Relaxed structures from a DFT study of these cases:
- an O vacancy with 2 N in place of 2 O beside it near the interface of orthorhombic HfO2(100) on amorphous SiO2
- an O vacancy near the interface of orthorhombic HfO2(100) on amorphous SiO2

They can include metastable forms and reference structures, such as a clean host or a free molecule. Learned potentials proposed many of the starting structures, and made any amorphous part.

A periodic cell (Hf50N2O171Si37, charge -1, net moment 1 μB), relaxed in HSE06:
260
Lattice="11.2608 0 0 0.0512 11.2991 0 0 0 25.829" pbc="T T T"
O 9.646 7.954 0.025
O 11.182 10.197 0.036
O 2.879 5.998 0.146
O 6.723 1.049 0.16
O 4.946 7.626 0.22
O 9.278 1.88 0.284
O 0.348 6.751 0.326
O 7.241 8.83 0.268
O 4.868 4.12 0.431
O 2.452 10.907 0.388
Hf 2.402 1.813 0.948
Hf 9.083 4.093 0.958
Hf 1.098 4.944 0.977
Hf 3.548 9.288 1.117
Hf 11.255 8.553 1.201
Hf 4.62 5.856 1.283
Hf 6.815 10.662 1.282
Hf 10.427 0.584 1.438
Hf 5.88 2.766 1.366
Hf 8.193 7.356 1.408
O 4.226 1.57 1.789
O 10.873 3.668 1.846
O 8.765 10.682 1.755
O 6.556 6.158 1.878
O 1.856 8.404 1.9
O 7.678 3.288 2.423
O 2.018 3.357 2.428
O 5.319 10.023 2.42
O 0.949 1.057 2.452
O 3.203 5.53 2.636
O 8.857 5.562 2.567
O 4.154 7.844 2.645
O 9.889 7.873 2.558
O 6.463 0.984 2.735
O 10.994 10.165 2.684
O 0.721 6.087 2.936
O 5.298 3.966 3.032
O 7.482 8.617 2.986
O 3.021 10.644 3.023
O 9.772 1.589 3.111
Hf 4.598 0.474 3.616
Hf 0.265 2.798 3.616
Hf 7.04 5.056 3.643
Hf 2.42 7.264 3.617
Hf 9.247 9.62 3.727
Hf 7.93 1.764 4.033
Hf 3.425 4.02 4.003
Hf 10.266 6.242 4.016
Hf 5.635 8.524 3.974
Hf 1.264 10.797 3.996
O 3.495 1.929 4.462
O 10.299 4.184 4.511
O 5.81 6.464 4.47
O 1.249 8.713 4.5
O 8.079 11.014 4.542
O 0.516 1.244 5.029
O 7.279 3.512 5.048
O 9.532 8.036 5.043
O 5.049 10.283 5.035
O 2.751 5.761 5.089
O 1.67 3.497 5.178
O 8.439 5.765 5.187
O 3.929 8.013 5.236
O 6.177 1.245 5.321
O 10.687 10.293 5.283
O 4.659 4.199 5.709
O 0.185 6.478 5.703
O 6.923 8.755 5.678
O 2.462 11.001 5.721
O 9.139 1.968 5.76
Hf 2.297 1.756 6.272
Hf 9.059 4.021 6.279
Hf 4.567 6.278 6.261
Hf 0.077 8.552 6.279
Hf 6.831 10.805 6.3
Hf 1.366 5.066 6.626
Hf 8.086 7.358 6.587
Hf 3.638 9.6 6.622
Hf 10.317 0.573 6.651
Hf 5.823 2.81 6.666
O 10.892 3.921 7.145
O 6.402 6.162 7.097
O 1.919 8.467 7.12
O 4.121 1.658 7.172
O 8.644 10.724 7.189
O 0.843 1.084 7.609
O 3.146 5.599 7.644
O 9.87 7.868 7.606
O 7.607 3.365 7.701
O 5.402 10.147 7.669
O 1.994 3.333 7.826
O 8.731 5.607 7.787
O 4.279 7.889 7.821
O 10.996 10.134 7.885
O 6.482 1.105 7.981
O 0.774 6.181 8.313
O 7.513 8.482 8.315
O 9.717 1.669 8.427
O 5.242 3.904 8.394
O 3.074 10.692 8.386
Hf 2.519 7.335 8.846
Hf 0.191 2.814 8.897
Hf 6.926 5.131 8.896
Hf 9.204 9.636 8.916
Hf 4.706 0.582 8.997
Hf 10.172 6.277 9.132
Hf 1.249 10.731 9.239
Hf 3.415 3.952 9.295
Hf 5.691 8.62 9.271
Hf 7.881 1.869 9.365
O 5.697 6.53 9.664
O 1.25 8.664 9.658
O 10.198 4.213 9.761
O 3.491 1.933 9.873
O 8.238 11.146 9.979
O 0.522 1.164 10.136
O 9.579 8.018 10.14
O 2.734 5.748 10.203
O 5.167 10.362 10.313
O 1.556 3.471 10.433
O 7.238 3.638 10.391
O 8.373 5.874 10.36
O 3.886 8.105 10.471
O 10.746 10.201 10.509
O 6.148 1.359 10.633
O 7.037 8.906 10.896
O 4.595 4.231 11.038
O 11.256 6.413 10.956
O 2.384 10.877 11.088
O 9.011 2.105 11.201
Hf 4.437 6.329 11.412
Hf 0.159 8.394 11.416
Hf 8.991 4.197 11.502
Hf 10.182 0.507 11.643
Hf 2.154 1.64 11.591
Hf 6.823 10.891 11.652
Hf 1.279 5.084 11.826
Hf 8.21 7.49 11.759
O 6.355 6.326 12.128
Hf 5.816 3.001 12.181
Hf 3.445 9.508 12.199
O 1.868 8.316 12.27
O 10.786 3.877 12.415
N 0.394 1.286 12.73
O 3.864 1.319 12.721
O 9.774 8.446 12.7
O 8.691 10.784 12.687
O 2.943 5.923 12.755
O 8.798 5.822 12.949
N 1.959 3.373 13.074
O 4.621 7.748 13.114
O 5.226 10.422 13.052
O 6.357 1.24 13.183
O 7.457 3.841 13.189
Si 0.363 2.82 13.375
O 7.275 8.272 13.445
Si 6.096 7.227 13.518
O 0.681 5.934 13.604
Si 4.939 0.605 13.723
O 4.644 3.644 13.676
Si 9.849 9.792 13.688
O 2.733 10.066 13.993
Si 7.823 5.184 14.108
Si 2.124 6.268 14.2
Si 3.135 3.692 14.282
O 0.131 9.392 14.302
O 6.505 6.053 14.593
O 11.009 2.913 14.842
Si 1.661 9.214 14.844
O 2.192 7.671 14.955
O 2.805 5.087 15.086
O 8.954 9.735 15.059
O 4.771 0.826 15.333
O 2.866 2.531 15.413
O 8.708 5.048 15.451
O 0.285 0.504 15.934
Si 10.984 1.984 16.138
Si 4.09 1.985 16.285
O 9.492 7.468 16.323
O 1.608 9.653 16.427
O 5.034 3.3 16.515
Si 9.101 9.039 16.505
O 9.428 1.808 16.55
Si 9.375 5.897 16.667
Si 0.461 10.603 17.018
O 10.766 5.18 17.087
O 0.523 2.772 17.302
O 7.446 3.274 17.336
O 10.31 9.816 17.274
O 7.694 9.153 17.369
Si 5.971 3.735 17.742
O 3.665 1.512 17.794
Si 8.644 2.353 17.837
O 8.544 5.755 18.031
Si 11.039 3.947 18.111
O 6.008 5.306 18.167
O 0.822 0.012 18.425
O 8.026 1.107 18.643
O 9.679 3.259 18.702
Si 7.018 8.98 18.849
O 5.506 2.87 19.023
Si 7.287 5.926 18.986
O 5.4 9.097 19.136
Si 4.214 1.941 19.272
O 0.699 4.393 19.331
O 7.279 7.481 19.361
O 1.307 6.947 19.685
O 7.719 10.066 19.817
Si 8.404 0.191 19.907
Si 0.309 10.963 19.894
O 9.975 0.01 19.992
O 0.494 9.382 20.03
O 4.671 0.62 20.061
O 3.263 2.728 20.348
O 7.446 5.119 20.374
Si 1.187 5.488 20.369
O 3.041 8.82 20.424
Si 1.517 8.288 20.562
Si 4.653 8.851 20.574
O 2.646 5.155 20.939
O 0.976 0.456 21.094
O 7.983 0.974 21.231
O 5.079 4.377 21.233
O 5.135 7.5 21.327
Si 3.56 3.936 21.419
Si 4.673 0.261 21.641
O 0.186 5.566 21.642
O 5.08 9.997 21.64
Si 6.588 4.677 21.665
O 1.021 7.994 22.082
O 3.249 0.483 22.312
O 7.26 3.34 22.252
Si 7.23 1.742 22.391
Si 1.675 0.673 22.519
O 5.722 1.174 22.462
O 6.507 5.848 22.783
Si 0.442 6.659 22.814
Si 5.445 7.071 22.858
O 3.34 3.669 23.007
O 1.364 2.137 23.136
O 4.088 6.699 23.632
O 1.251 10.886 23.639
O 10.347 6.757 23.677
O 6.141 8.271 23.719
O 8.049 1.425 23.755
O 1.616 6.257 23.825
Si 2.491 2.838 24.113
Si 2.828 6.961 24.648
O 3.297 1.723 24.934
O 2.666 8.48 25.162
Si 5.862 8.678 25.239
Si 1.157 11.049 25.229
Si 7.902 1.904 25.262
Si 10.15 6.412 25.264
O 1.869 3.559 25.482
O 10.643 4.771 25.519
O 7.413 3.398 25.631
O 5.196 10.094 25.652
O 0.587 1.209 25.757
O 8.605 5.865 25.805

A periodic cell (Hf50N2O171Si37, charge -2), relaxed in HSE06:
260
Lattice="11.2608 0 0 0.0512 11.2991 0 0 0 25.829" pbc="T T T"
O 9.656 7.98 0.013
O 11.175 10.222 0.042
O 6.719 1.081 0.145
O 2.885 6.013 0.173
O 4.946 7.64 0.231
O 9.281 1.917 0.287
O 0.354 6.78 0.323
O 7.246 8.857 0.259
O 4.882 4.167 0.412
O 2.456 10.928 0.395
Hf 2.397 1.852 0.96
Hf 9.078 4.133 0.966
Hf 1.099 4.975 0.986
Hf 3.556 9.31 1.119
Hf 11.258 8.582 1.209
Hf 4.626 5.876 1.319
Hf 6.813 10.695 1.275
Hf 10.425 0.624 1.448
Hf 5.881 2.81 1.359
Hf 8.199 7.395 1.411
O 8.763 10.726 1.743
O 4.222 1.627 1.783
O 10.866 3.711 1.851
O 6.564 6.206 1.878
O 1.86 8.44 1.896
O 7.668 3.34 2.419
O 2.011 3.41 2.419
O 5.312 10.07 2.404
O 0.947 1.11 2.457
O 8.859 5.609 2.571
O 9.885 7.922 2.562
O 6.459 1.035 2.709
O 3.192 5.583 2.662
O 4.153 7.891 2.654
O 10.997 10.208 2.672
O 0.714 6.138 2.939
O 5.287 4.043 3.007
O 7.477 8.667 2.972
O 3.02 10.696 3.02
O 9.768 1.638 3.108
Hf 4.6 0.533 3.617
Hf 0.259 2.858 3.627
Hf 2.421 7.318 3.636
Hf 7.038 5.12 3.658
Hf 9.245 9.677 3.73
Hf 7.918 1.826 4.03
Hf 3.419 4.081 4.029
Hf 10.266 6.297 4.034
Hf 5.64 8.577 3.985
Hf 1.264 10.853 3.997
O 3.484 1.99 4.451
O 10.295 4.24 4.512
O 5.805 6.52 4.471
O 1.249 8.772 4.499
O 8.057 11.075 4.507
O 0.509 1.309 5.032
O 7.269 3.579 5.047
O 5.043 10.339 5.019
O 2.738 5.829 5.118
O 9.531 8.098 5.054
O 1.666 3.563 5.187
O 8.438 5.826 5.198
O 3.931 8.07 5.244
O 10.68 10.361 5.236
O 6.147 1.318 5.278
O 9.121 2.037 5.747
O 4.651 4.275 5.704
O 0.173 6.534 5.716
O 6.923 8.811 5.673
O 2.454 11.068 5.713
Hf 2.289 1.825 6.283
Hf 9.059 4.096 6.306
Hf 4.551 6.349 6.293
Hf 0.067 8.628 6.284
Hf 6.819 10.881 6.282
Hf 10.318 0.646 6.627
Hf 8.088 7.421 6.619
Hf 3.626 9.662 6.633
Hf 5.831 2.889 6.668
Hf 1.355 5.14 6.666
O 10.899 3.968 7.145
O 6.398 6.223 7.096
O 1.913 8.525 7.119
O 8.649 10.779 7.117
O 4.108 1.748 7.165
O 0.838 1.163 7.623
O 9.872 7.949 7.641
O 5.395 10.219 7.639
O 7.61 3.445 7.698
O 3.142 5.668 7.684
O 8.75 5.691 7.817
O 4.256 7.965 7.845
O 11.006 10.199 7.783
O 6.483 1.182 7.893
O 1.998 3.397 7.851
O 0.765 6.25 8.337
O 7.494 8.517 8.325
O 9.737 1.724 8.4
O 5.232 3.967 8.389
O 3.056 10.798 8.355
Hf 4.735 0.651 8.942
Hf 0.188 2.896 8.928
Hf 6.924 5.22 8.912
Hf 2.488 7.436 8.905
Hf 9.181 9.724 8.879
Hf 10.187 6.42 9.232
Hf 1.208 10.82 9.183
Hf 7.905 1.905 9.348
Hf 3.402 4.081 9.328
Hf 5.678 8.676 9.312
O 1.184 8.766 9.633
O 5.657 6.58 9.674
O 10.227 4.328 9.767
O 8.054 11.166 9.789
O 3.52 1.983 9.962
O 0.584 1.268 10.198
O 2.722 5.849 10.241
O 9.572 8.175 10.243
O 5.125 10.448 10.227
O 10.625 10.417 10.29
O 1.572 3.578 10.437
O 7.237 3.726 10.368
O 8.376 5.978 10.382
O 3.878 8.201 10.511
O 6.124 1.477 10.552
O 4.608 4.314 11.028
O 11.258 6.511 11.032
O 6.965 8.899 10.961
O 9.053 2.194 11.091
O 2.218 10.833 11.065
Hf 4.402 6.423 11.448
Hf 2.208 1.625 11.485
Hf 8.991 4.243 11.46
Hf 0.134 8.728 11.473
Hf 6.745 10.929 11.608
Hf 10.139 0.446 11.777
Hf 1.191 5.152 11.909
Hf 8.239 7.551 11.865
Hf 5.867 3.046 12.062
O 6.343 6.351 12.138
O 1.86 8.267 12.264
Hf 3.312 9.587 12.359
O 10.744 3.927 12.455
O 8.469 11.104 12.452
O 2.981 5.787 12.819
O 3.471 0.735 12.883
O 9.897 8.187 12.904
N 11.101 10.369 12.913
O 6.087 1.246 13.041
N 1.843 3.123 13.036
O 8.745 5.786 12.967
O 5.271 10.291 13.085
Si 0.194 2.594 13.169
O 7.421 3.793 13.192
O 4.592 7.715 13.173
O 4.487 3.27 13.514
Si 6.076 7.205 13.551
O 7.286 8.222 13.56
Si 4.839 0.455 13.729
O 0.776 5.818 13.788
Si 10.399 9.323 14.01
Si 7.776 5.134 14.107
Si 3.038 3.374 14.229
Si 2.264 6.029 14.324
O 2.765 9.771 14.274
O 6.444 5.976 14.595
O 10.974 2.497 14.712
O 0.326 8.654 14.898
O 2.86 4.743 15.101
O 9.228 9.617 15.123
O 2.54 7.322 15.237
Si 1.903 8.82 15.226
O 4.822 0.668 15.355
O 2.837 2.245 15.405
O 8.652 4.965 15.458
O 0.401 0.227 15.991
Si 11.031 1.703 16.089
Si 4.1 1.81 16.283
O 9.459 7.337 16.43
O 5.03 3.144 16.486
O 9.484 1.509 16.554
Si 9.208 8.933 16.589
Si 9.376 5.752 16.676
O 1.825 9.433 16.759
O 10.777 5.008 17.003
O 0.537 2.615 17.198
Si 0.593 10.401 17.154
O 7.473 3.045 17.255
O 7.776 9.15 17.396
O 10.435 9.62 17.423
Si 6.018 3.565 17.68
O 3.695 1.375 17.813
Si 8.674 2.134 17.786
Si 11.051 3.778 18.029
O 6.082 5.138 18.098
O 8.62 5.54 18.082
O 0.917 11.251 18.508
O 9.707 3.064 18.628
O 8.032 0.938 18.652
Si 7.064 8.896 18.848
O 5.55 2.753 18.999
Si 7.317 5.788 18.955
O 7.284 7.359 19.244
O 5.449 9.039 19.15
Si 4.25 1.843 19.273
O 0.653 4.287 19.281
O 1.239 6.861 19.657
Si 8.415 0.07 19.947
O 7.767 9.92 19.888
Si 0.326 10.905 19.961
O 4.709 0.545 20.099
O 0.531 9.328 20.103
O 10.038 11.224 20.056
O 3.291 2.65 20.327
Si 1.138 5.389 20.324
O 7.44 5.063 20.39
O 3.071 8.669 20.363
Si 1.538 8.183 20.545
Si 4.674 8.767 20.567
O 2.614 5.069 20.863
O 0.973 0.441 21.137
O 7.967 0.886 21.244
O 5.059 4.354 21.185
O 5.19 7.434 21.331
Si 3.55 3.883 21.38
O 0.19 5.471 21.644
Si 4.671 0.185 21.677
Si 6.561 4.619 21.663
O 5.022 9.911 21.664
O 1.091 7.879 22.074
O 7.204 3.261 22.23
O 3.252 0.463 22.332
Si 7.226 1.668 22.405
O 5.738 1.058 22.518
Si 1.682 0.667 22.551
O 6.486 5.768 22.806
Si 0.468 6.57 22.814
Si 5.456 7.021 22.877
O 3.341 3.651 22.976
O 1.368 2.137 23.146
O 4.082 6.685 23.634
O 10.37 6.739 23.664
O 6.162 8.219 23.733
O 1.252 10.883 23.663
O 8.078 1.421 23.761
O 1.628 6.187 23.851
Si 2.496 2.853 24.116
Si 2.826 6.951 24.66
O 3.302 1.746 24.942
O 2.663 8.477 25.149
Si 5.866 8.679 25.239
Si 1.155 11.069 25.25
Si 7.909 1.93 25.262
Si 10.158 6.436 25.263
O 1.871 3.585 25.477
O 10.645 4.797 25.524
O 7.421 3.427 25.616
O 5.197 10.101 25.625
O 0.589 1.234 25.761
O 8.608 5.898 25.803

A periodic cell (Hf50N2O171Si37, charge +4), relaxed in HSE06:
260
Lattice="11.2608 0 0 0.0512 11.2991 0 0 0 25.829" pbc="T T T"
O 11.155 10.225 0.046
O 6.713 1.055 0.149
O 2.832 6.001 0.141
O 4.925 7.655 0.194
O 9.267 1.871 0.302
O 0.307 6.723 0.302
O 7.229 8.829 0.261
O 2.443 10.906 0.387
O 4.854 4.107 0.454
Hf 2.426 1.816 0.901
Hf 9.073 4.072 0.916
Hf 1.067 4.909 0.874
Hf 3.534 9.254 1.006
Hf 11.241 8.542 1.139
Hf 4.606 5.875 1.209
Hf 6.804 10.663 1.235
Hf 5.902 2.756 1.342
Hf 10.433 0.583 1.421
Hf 8.188 7.349 1.36
O 4.234 1.572 1.799
O 10.861 3.678 1.849
O 8.757 10.68 1.77
O 6.535 6.153 1.868
O 1.837 8.419 1.887
O 7.689 3.299 2.423
O 2.031 3.381 2.417
O 5.328 10.066 2.412
O 0.944 1.074 2.473
O 9.883 7.878 2.521
O 8.852 5.566 2.565
O 4.155 7.889 2.61
O 6.502 0.996 2.736
O 3.287 5.563 2.66
O 10.999 10.16 2.681
O 0.739 6.096 2.949
O 7.481 8.609 2.986
O 9.784 1.592 3.148
O 5.322 3.898 3.086
O 3.025 10.671 3.079
Hf 2.414 7.281 3.543
Hf 4.603 0.504 3.574
Hf 0.276 2.814 3.57
Hf 7.025 5.065 3.594
Hf 9.225 9.628 3.655
Hf 5.622 8.556 3.913
Hf 7.943 1.779 4.002
Hf 3.43 4.027 3.958
Hf 10.266 6.253 3.957
Hf 1.268 10.809 3.956
O 3.474 1.932 4.501
O 10.306 4.19 4.532
O 5.814 6.492 4.47
O 1.264 8.718 4.511
O 8.119 11.041 4.578
O 9.553 8.048 5.02
O 5.053 10.312 5.032
O 0.512 1.263 5.07
O 7.316 3.526 5.066
O 2.747 5.79 5.098
O 1.659 3.527 5.187
O 8.427 5.792 5.178
O 3.937 8.049 5.222
O 6.172 1.274 5.309
O 10.685 10.297 5.277
O 4.665 4.24 5.713
O 0.145 6.471 5.74
O 6.938 8.799 5.675
O 2.406 11.024 5.78
O 9.155 1.982 5.887
Hf 2.281 1.787 6.232
Hf 9.091 4.064 6.224
Hf 4.577 6.31 6.184
Hf 0.102 8.539 6.222
Hf 6.843 10.828 6.24
Hf 8.098 7.386 6.508
Hf 10.363 0.525 6.56
Hf 5.859 2.867 6.58
Hf 1.394 5.103 6.585
Hf 3.634 9.621 6.552
O 6.397 6.226 7.096
O 1.927 8.458 7.117
O 4.116 1.737 7.171
O 10.888 3.939 7.219
O 8.646 10.815 7.252
O 9.851 7.943 7.617
O 0.758 1.171 7.74
O 7.646 3.428 7.719
O 3.175 5.641 7.664
O 5.377 10.209 7.651
O 2.04 3.376 7.82
O 8.757 5.665 7.789
O 4.278 7.951 7.832
O 6.491 1.158 7.938
O 11.027 10.166 7.885
O 7.496 8.515 8.319
O 5.309 3.932 8.391
O 0.788 6.214 8.361
O 3.034 10.765 8.392
Hf 4.676 0.645 8.84
Hf 6.929 5.259 8.848
Hf 2.53 7.397 8.807
Hf 9.201 9.623 8.832
Hf 0.24 2.938 8.887
O 9.743 1.671 8.998
Hf 10.17 6.327 9.112
Hf 3.492 4.068 9.208
Hf 5.666 8.656 9.23
Hf 1.248 10.815 9.243
Hf 7.71 2.06 9.304
O 5.655 6.591 9.693
O 1.288 8.767 9.656
O 10.263 4.308 9.848
O 3.526 1.973 9.917
O 8.256 11.262 10.111
O 2.766 5.818 10.203
O 9.605 8.067 10.17
O 5.119 10.451 10.249
O 1.659 3.55 10.361
O 7.21 3.808 10.37
O 8.373 5.981 10.371
O 0.566 1.337 10.454
O 6.081 1.483 10.522
O 10.692 10.298 10.471
O 3.881 8.18 10.561
O 7.049 9.022 10.869
Hf 9.914 0.831 10.964
O 4.595 4.293 11.06
O 0.031 6.477 11.053
O 2.299 10.928 11.176
Hf 0.166 8.483 11.316
O 8.727 2.311 11.422
Hf 2.382 1.694 11.525
Hf 8.984 4.358 11.542
Hf 4.435 6.391 11.451
Hf 6.571 10.957 11.496
Hf 1.333 5.071 11.608
Hf 8.186 7.59 11.76
Hf 5.987 3.091 12.094
O 6.375 6.438 12.135
Hf 3.363 9.516 12.335
O 10.839 3.922 12.378
O 1.75 8.396 12.363
O 9.825 8.623 12.73
O 2.73 5.985 12.764
O 8.755 11.221 12.771
O 3.681 1.065 12.892
O 6.284 1.228 13.031
O 8.841 5.959 13
O 5.244 10.377 13.045
N 1.972 3.278 13.064
N 9.906 11.028 13.113
O 7.493 3.983 13.197
O 4.578 7.716 13.189
O 7.267 8.386 13.421
O 4.712 3.431 13.56
Si 6.104 7.314 13.553
Si 0.45 3.685 13.74
Si 4.959 0.554 13.77
O 0.697 5.296 14.111
Si 10.048 9.432 14.119
Si 7.86 5.287 14.171
O 2.828 9.844 14.23
Si 3.264 3.472 14.255
Si 2.191 6.01 14.346
O 0.276 9.2 14.528
O 11.03 2.575 14.629
O 6.546 6.161 14.622
O 3.1 4.902 15.044
O 2.107 7.403 15.089
Si 1.802 9.003 15.125
O 8.94 9.531 15.23
O 4.922 0.755 15.367
O 2.968 2.351 15.385
O 8.737 5.048 15.485
O 0.316 0.303 15.908
Si 11.018 1.803 16.066
Si 4.183 1.88 16.349
O 9.459 1.671 16.437
O 5.088 3.218 16.546
O 9.548 7.365 16.474
O 1.663 9.502 16.656
Si 9.412 5.784 16.791
Si 9.101 8.899 16.75
O 0.592 2.687 17.114
O 10.81 5.027 17.058
Si 0.489 10.515 17.137
O 7.512 3.115 17.325
O 10.341 9.724 17.367
O 7.692 9.048 17.515
O 3.72 1.393 17.82
Si 8.702 2.16 17.786
Si 6.057 3.605 17.79
Si 11.111 3.776 18.067
O 6.112 5.166 18.227
O 8.629 5.601 18.159
O 0.736 0.075 18.464
O 8.147 0.873 18.56
O 9.782 3.029 18.629
O 5.593 2.704 19.038
Si 7 8.862 19.001
Si 7.349 5.798 19.105
O 5.385 8.955 19.187
Si 4.27 1.823 19.315
O 0.757 4.218 19.289
O 7.329 7.36 19.45
O 1.21 6.81 19.617
Si 8.407 0.088 19.948
O 0.565 9.318 19.892
O 7.665 9.986 19.943
Si 0.299 10.891 19.942
O 4.692 0.5 20.108
O 10.009 11.127 20.14
O 3.308 2.654 20.333
Si 1.173 5.357 20.329
O 3.014 8.609 20.391
O 7.512 5 20.489
Si 1.472 8.153 20.483
Si 4.604 8.698 20.603
O 2.649 5.091 20.889
O 1.007 0.376 21.107
O 7.968 1.041 21.147
O 5.098 4.34 21.188
O 5.141 7.362 21.34
Si 3.584 3.891 21.377
O 0.183 5.423 21.616
Si 4.673 0.127 21.687
Si 6.579 4.588 21.741
O 4.966 9.844 21.687
O 0.923 7.902 21.992
O 3.269 0.455 22.359
Si 7.228 1.644 22.408
O 7.161 3.242 22.384
Si 1.693 0.626 22.524
O 5.776 0.957 22.52
Si 0.389 6.566 22.747
O 6.474 5.747 22.869
Si 5.441 6.989 22.878
O 3.366 3.643 22.974
O 1.377 2.094 23.135
O 10.301 6.683 23.624
O 1.245 10.852 23.65
O 4.068 6.676 23.661
O 6.158 8.209 23.703
O 8.098 1.329 23.754
O 1.566 6.228 23.798
Si 2.516 2.816 24.065
Si 2.773 6.935 24.606
O 3.327 1.73 24.937
O 2.607 8.456 25.146
Si 7.911 1.877 25.229
Si 10.118 6.39 25.209
Si 5.869 8.677 25.19
Si 1.143 11.053 25.221
O 1.873 3.545 25.439
O 10.616 4.735 25.478
O 7.416 3.375 25.611
O 5.196 10.092 25.613
O 0.593 1.216 25.772
O 8.587 5.85 25.797
O 9.627 7.943 25.804
